DFT results

When a vanadium-on-gallium substitution in IGZO (P2/m) (ordered cation sublattice, most stable configuration taken separately for each charge state) is calculated with HSE (remark: the supercell may bias an open shell's anisotropy; not checked against measurements), the defect level E(+1/0) − E_v, hydrostatic strain with ΔV/V₀ = -1.5% is 2.531 eV, the defect level E(+1/0) − E_v, hydrostatic strain with ΔV/V₀ = +1.5% is 2.560 eV, the defect level E(+1/0) − E_v, (001) biaxial strain of -2% is 2.733 eV, the defect level E(+1/0) − E_v, (001) biaxial strain of +2% is 2.382 eV, the (+1/0) charge transition level above the VBM at -1% strain under uniaxial stress along [100] is 2.558 eV and the (+1/0) charge transition level above the VBM at +1% strain under uniaxial stress along [100] is 2.535 eV. When Co_Hf in m-hafnium oxide (minimum-energy configuration at every charge state) is calculated with HSE (remark: the supercell may bias an open shell's anisotropy; not checked against measurements), the defect level E(-1/-2) − E_v, hydrostatic strain with ΔV/V₀ = -1.5% is 2.241 eV, the defect level E(-1/-2) − E_v, hydrostatic strain with ΔV/V₀ = +1.5% is 2.074 eV, the defect level E(-1/-2) − E_v, (001) biaxial strain of -2% is 2.452 eV, the defect level E(-1/-2) − E_v, (001) biaxial strain of +2% is 1.917 eV, the (-1/-2) charge transition level above the VBM at -1% strain under uniaxial stress along [100] is 2.228 eV and the (-1/-2) charge transition level above the VBM at +1% strain under uniaxial stress along [100] is 2.073 eV. When C_O in magnesium oxide (Fm-3m) (minimum-energy configuration at every charge state) is calculated with HSE (remark: the supercell may bias an open shell's anisotropy; not checked against measurements), the defect level E(-1/-2) − E_v, hydrostatic strain with ΔV/V₀ = -1.5% is 4.950 eV, the defect level E(-1/-2) − E_v, hydrostatic strain with ΔV/V₀ = +1.5% is 4.758 eV, the thermodynamic transition level -1/-2 above the valence band edge for -2% biaxial strain on (001), in the most stable defect orientation is 4.961 eV, the thermodynamic transition level -1/-2 above the valence band edge for +2% biaxial strain on (001), in the most stable defect orientation is 4.636 eV, the ε(-1/-2) − E_VBM for the lowest-energy orientation under [110] uniaxial stress at -1% strain is 4.887 eV and the ε(-1/-2) − E_VBM for the lowest-energy orientation under [110] uniaxial stress at +1% strain is 4.788 eV. We ran HSE on a nearest-neighbor Vac_C–P_Si pair in 4H-silicon carbide (minimum-energy configuration at every charge state) (remark: its two charges lie on unlike sites or axes; not checked against measurements) and found that its defect level E(0/-1) − E_v, hydrostatic strain with ΔV/V₀ = -1.5% is 2.495 eV, its defect level E(0/-1) − E_v, hydrostatic strain with ΔV/V₀ = +1.5% is 2.495 eV, its defect level E(0/-1) − E_v, (001) biaxial strain of -2% is 2.659 eV, its ε(0/-1) − E_VBM for the lowest-energy orientation under [100] uniaxial stress at -1% strain is 2.454 eV and its ε(0/-1) − E_VBM for the lowest-energy orientation under [100] uniaxial stress at +1% strain is 2.339 eV. We ran HSE on Re_Ga in β-gallium oxide (minimum-energy configuration at every charge state) (remark: the supercell may bias an open shell's anisotropy; not checked against measurements) and found that its defect level E(+3/+2) − E_v, hydrostatic strain with ΔV/V₀ = -1.5% is 1.083 eV, its defect level E(+3/+2) − E_v, hydrostatic strain with ΔV/V₀ = +1.5% is 1.145 eV, its defect level E(+3/+2) − E_v, (001) biaxial strain of -2% is 1.092 eV, its defect level E(+3/+2) − E_v, (001) biaxial strain of +2% is 1.061 eV, its (+3/+2) charge transition level above the VBM at -1% strain under uniaxial stress along [100] is 1.132 eV and its (+3/+2) charge transition level above the VBM at +1% strain under uniaxial stress along [100] is 1.091 eV. When a nearest-neighbor P_Si–B_Si pair in beta-silicon nitride (minimum-energy configuration at every charge state) is calculated with HSE (remark: the pair may not be bound; its two charges lie on unlike sites or axes; not checked against measurements), the defect level E(0/-2) − E_v, hydrostatic strain with ΔV/V₀ = -1.5% is 4.489 eV, the defect level E(0/-2) − E_v, hydrostatic strain with ΔV/V₀ = +1.5% is 4.355 eV, the defect level E(0/-2) − E_v, (001) biaxial strain of -2% is 4.636 eV, the defect level E(0/-2) − E_v, (001) biaxial strain of +2% is 4.154 eV, the ε(0/-2) − E_VBM for the lowest-energy orientation under [100] uniaxial stress at -1% strain is 4.450 eV and the ε(0/-2) − E_VBM for the lowest-energy orientation under [100] uniaxial stress at +1% strain is 4.375 eV. We ran HSE on Mg_Zr in monoclinic zirconia (minimum-energy configuration at every charge state) (remark: not checked against measurements) and found that its defect level E(0/-2) − E_v, hydrostatic strain with ΔV/V₀ = -1.5% is 1.408 eV, its defect level E(0/-2) − E_v, hydrostatic strain with ΔV/V₀ = +1.5% is 1.377 eV, its defect level E(0/-2) − E_v, (001) biaxial strain of -2% is 1.536 eV, its defect level E(0/-2) − E_v, (001) biaxial strain of +2% is 1.323 eV, its (0/-2) charge transition level above the VBM at -1% strain under uniaxial stress along [100] is 1.414 eV and its (0/-2) charge transition level above the VBM at +1% strain under uniaxial stress along [100] is 1.367 eV. When a nearest-neighbor Vac_O–Cu_Zn pair in wurtzite zinc oxide (P6_3mc) (minimum-energy configuration at every charge state) is calculated with HSE (remark: not checked against measurements), the defect level E(+2/+1) − E_v, hydrostatic strain with ΔV/V₀ = -1.5% is 1.587 eV, the defect level E(+2/+1) − E_v, hydrostatic strain with ΔV/V₀ = +1.5% is 1.640 eV, the defect level E(+2/+1) − E_v, (001) biaxial strain of +2% is 1.736 eV, the ε(+2/+1) − E_VBM for the lowest-energy orientation under [100] uniaxial stress at -1% strain is 1.582 eV and the ε(+2/+1) − E_VBM for the lowest-energy orientation under [100] uniaxial stress at +1% strain is 1.619 eV. We ran HSE on Cd_Si in silicon-I (minimum-energy configuration at every charge state) (remark: the spin is unsure) and found that its defect level E(+1/0) − E_v, hydrostatic strain with ΔV/V₀ = -1.5% is 0.193 eV, its defect level E(+1/0) − E_v, hydrostatic strain with ΔV/V₀ = +1.5% is 0.210 eV, its ε(+1/0) − E_VBM for the lowest-energy orientation under [110] uniaxial stress at -1% strain is 0.095 eV and its ε(+1/0) − E_VBM for the lowest-energy orientation under [110] uniaxial stress at +1% strain is 0.114 eV. When a nearest-neighbor O_N–B_Al pair in w-aluminum nitride (minimum-energy configuration at every charge state) is calculated with HSE (remark: not checked against measurements), the defect level E(0/-1) − E_v, hydrostatic strain with ΔV/V₀ = -1.5% is 5.111 eV, the defect level E(0/-1) − E_v, hydrostatic strain with ΔV/V₀ = +1.5% is 5.010 eV, the defect level E(0/-1) − E_v, (001) biaxial strain of -2% is 5.277 eV, the defect level E(0/-1) − E_v, (001) biaxial strain of +2% is 4.814 eV, the ε(0/-1) − E_VBM for the lowest-energy orientation under [100] uniaxial stress at -1% strain is 5.097 eV and the ε(0/-1) − E_VBM for the lowest-energy orientation under [100] uniaxial stress at +1% strain is 5.013 eV. When Hf_Al in α-alumina (minimum-energy configuration at every charge state) is calculated with HSE (remark: the supercell may bias an open shell's anisotropy; not checked against measurements), the defect level E(+1/0) − E_v, hydrostatic strain with ΔV/V₀ = -1.5% is 6.810 eV, the defect level E(+1/0) − E_v, hydrostatic strain with ΔV/V₀ = +1.5% is 6.762 eV, the defect level E(+1/0) − E_v, (001) biaxial strain of -2% is 6.897 eV, the defect level E(+1/0) − E_v, (001) biaxial strain of +2% is 6.438 eV, the (+1/0) charge transition level above the VBM at -1% strain under uniaxial stress along [100] is 6.785 eV and the (+1/0) charge transition level above the VBM at +1% strain under uniaxial stress along [100] is 6.723 eV. We ran HSE on Cr on In's site in bixbyite In2O3 (Ia-3) (in its lowest form at each charge) (remark: the supercell may bias an open shell's anisotropy; its two charges lie on unlike sites or axes; not checked against measurements) and found that its defect level E(+1/0) − E_v, hydrostatic strain with ΔV/V₀ = -1.5% is 1.240 eV, its defect level E(+1/0) − E_v, hydrostatic strain with ΔV/V₀ = +1.5% is 1.183 eV, its thermodynamic transition level +1/0 above the valence band edge for -2% biaxial strain on (001), in the most stable defect orientation is 1.232 eV, its thermodynamic transition level +1/0 above the valence band edge for +2% biaxial strain on (001), in the most stable defect orientation is 1.161 eV, its ε(+1/0) − E_VBM for the lowest-energy orientation under [110] uniaxial stress at -1% strain is 1.210 eV and its ε(+1/0) − E_VBM for the lowest-energy orientation under [110] uniaxial stress at +1% strain is 1.203 eV. When Ta_Ga in wurtzite gallium nitride (P6_3mc) (minimum-energy configuration at every charge state) is calculated with HSE (remark: not checked against measurements), the defect level E(+2/+1) − E_v, hydrostatic strain with ΔV/V₀ = -1.5% is 2.935 eV, the defect level E(+2/+1) − E_v, hydrostatic strain with ΔV/V₀ = +1.5% is 2.956 eV, the defect level E(+2/+1) − E_v, (001) biaxial strain of -2% is 2.883 eV, the defect level E(+2/+1) − E_v, (001) biaxial strain of +2% is 2.866 eV, the ε(+2/+1) − E_VBM for the lowest-energy orientation under [100] uniaxial stress at -1% strain is 2.882 eV and the ε(+2/+1) − E_VBM for the lowest-energy orientation under [100] uniaxial stress at +1% strain is 2.900 eV. When a nearest-neighbor O_C–O_C pair in diamond (carbon) (minimum-energy configuration at every charge state) is calculated with HSE, the defect level E(+2/+1) − E_v, hydrostatic strain with ΔV/V₀ = -1.5% is 1.665 eV, the defect level E(+2/+1) − E_v, hydrostatic strain with ΔV/V₀ = +1.5% is 1.534 eV, the thermodynamic transition level +2/+1 above the valence band edge for -2% biaxial strain on (001), in the most stable defect orientation is 1.334 eV, the thermodynamic transition level +2/+1 above the valence band edge for +2% biaxial strain on (001), in the most stable defect orientation is 1.057 eV, the ε(+2/+1) − E_VBM for the lowest-energy orientation under [110] uniaxial stress at -1% strain is 1.495 eV and the ε(+2/+1) − E_VBM for the lowest-energy orientation under [110] uniaxial stress at +1% strain is 1.538 eV. We ran HSE on Cr_B in boron nitride (F-43m) (minimum-energy configuration at every charge state) (remark: not checked against measurements) and found that its defect level E(+1/0) − E_v, hydrostatic strain with ΔV/V₀ = -1.5% is 2.844 eV, its defect level E(+1/0) − E_v, hydrostatic strain with ΔV/V₀ = +1.5% is 2.762 eV, its thermodynamic transition level +1/0 above the valence band edge for -2% biaxial strain on (001), in the most stable defect orientation is 2.691 eV, its thermodynamic transition level +1/0 above the valence band edge for +2% biaxial strain on (001), in the most stable defect orientation is 2.433 eV, its ε(+1/0) − E_VBM for the lowest-energy orientation under [110] uniaxial stress at -1% strain is 2.732 eV and its ε(+1/0) − E_VBM for the lowest-energy orientation under [110] uniaxial stress at +1% strain is 2.646 eV. We ran HSE on H_i in cubic scandium oxide (minimum-energy configuration at every charge state) (remark: not checked against measurements) and found that its defect level E(+1/-1) − E_v, hydrostatic strain with ΔV/V₀ = -1.5% is 3.804 eV, its defect level E(+1/-1) − E_v, hydrostatic strain with ΔV/V₀ = +1.5% is 3.785 eV, its thermodynamic transition level +1/-1 above the valence band edge for -2% biaxial strain on (001), in the most stable defect orientation is 3.791 eV, its thermodynamic transition level +1/-1 above the valence band edge for +2% biaxial strain on (001), in the most stable defect orientation is 3.716 eV, its ε(+1/-1) − E_VBM for the lowest-energy orientation under [110] uniaxial stress at -1% strain is 3.789 eV and its ε(+1/-1) − E_VBM for the lowest-energy orientation under [110] uniaxial stress at +1% strain is 3.778 eV.